DFT results

Calculations on rhombohedral francium cadmium phosphide Fr4CdP2 [R-3m] with HSE06 yield a calculated band-gap energy of 0.90 eV. Experiment gives ZnHo (Pm-3m) a saturation moment per atom of 4.22 μB (CsCl-structure, 4.2 K). With r2SCAN, we obtain for CsCl-type ZnHo (remark: 4f moments left out) a net spin moment of 0.00 μB/atom. With PBE, we obtain for CaAu2Al [P63/mmc] a cell volume per atom of 21.2 Å^3/atom. With r2SCAN, we obtain for rhombohedral silver lead bromide AgPbBr3 [R3c] an ε∞ (r2SCAN) of 4.86.